Computed values

crystal & case & method & remark & thermochemical threshold energy at 0 K [eV] \\
\hline
dissociative electron attachment to gas-phase AcOH forming CH3⁻ and HOCO & parent molecule: acetic acid & B2GP-PLYP-D3(BJ)//ωB97X-D3(BJ) & not checked against measurements & 4.01 \\
dissociative electron attachment to gas-phase SiH2ClBr yielding Cl⁻ and SiH2Br & - & ωB97M-V//ωB97X-D3(BJ) & not checked against measurements & 1.14 \\
gas-phase dissociative electron attachment e⁻ + ZnMePh → ZnMe⁻ + Ph & - & B2GP-PLYP-D3(BJ)//ωB97X-D3(BJ) & not checked against measurements & 2.82 \\
dissociative electron capture by gaseous InH(NH3) to form the InH⁻ anion and neutral NH3 & - & B2GP-PLYP-D3(BJ)//ωB97X-D3(BJ) & not checked against measurements & 0.13 \\
gas-phase ion-pair formation e⁻ + HfCl2(OEt) → HfCl(OEt)⁺ + Cl⁻ + e⁻ & - & PBE0-D3(BJ)//ωB97X-D3(BJ) & not checked against measurements & 8.30 \\
gas-phase dissociative ionization e⁻ + TiEtCl → TiEt⁺ (rearranged) + Cl + 2 e⁻ & - & CCSD(T)//ωB97X-D3(BJ) & not checked against measurements & 11.13 \\
CH2F⁺ + Br + 2e⁻ channel in electron ionization of gaseous CH2FBr & - & ωB97M-V//ωB97X-D3(BJ) & - & 11.83 \\
electron-induced heterolytic cleavage of gas-phase CuF into the Cu cation and the F anion & - & B2GP-PLYP-D3(BJ)//ωB97X-D3(BJ) & not checked against measurements & 8.60 \\
gas-phase dissociative ionization e⁻ + Ru(OMe) → Ru⁺ + OCH3 + 2 e⁻ & - & CCSD(T)//ωB97X-D3(BJ) & not checked against measurements; an atom's spin-orbit lowering may be too small & 10.01 \\
gas-phase dissociative ionization e⁻ + AsH2(NMe2) → AsH(NMe2) + H⁺ + 2 e⁻ & - & r2SCAN-D4//ωB97X-D3(BJ) & not checked against measurements & 16.34 \\
the gas-phase dissociative electron attachment e⁻ + BCl2(OH2) → BCl2⁻ + H2O & - & ωB97M-V//ωB97X-D3(BJ) & not checked against measurements & -1.10 \\
the gas-phase dissociative ionization e⁻ + RuF2Cl2 → RuFCl2⁺ + F + 2 e⁻ & - & B2GP-PLYP-D3(BJ)//ωB97X-D3(BJ) & not checked against measurements; a ground state's spin is unsure & 12.82 \\
the gas-phase dissociative ionization e⁻ + MnH(CO) → MnH + CO⁺ + 2 e⁻ & - & B2GP-PLYP-D3(BJ)//ωB97X-D3(BJ) & not checked against measurements; spin-contaminated; a ground state's spin is unsure & 14.47 \\
gas-phase dissociative ionization e⁻ + Rh(C5Me5)(cod) → Rh(C5Me5)⁺ + cod + 2 e⁻ & cod: 1,5-cyclooctadiene & B2GP-PLYP-D3(BJ)//ωB97X-D3(BJ) & not checked against measurements & 9.89 \\
the gas-phase dissociative ionization e⁻ + SeH(NH2) → SeH⁺ + NH2 + 2 e⁻ & - & r2SCAN-D4//ωB97X-D3(BJ) & not checked against measurements & 12.02 \\
dipolar dissociation (DD) channel e⁻ + CH2BrI → Br⁻ + [CH2I]⁺ + e⁻ (gas phase) & - & PBE0-D3(BJ)//ωB97X-D3(BJ) & not checked against measurements & 7.92 \\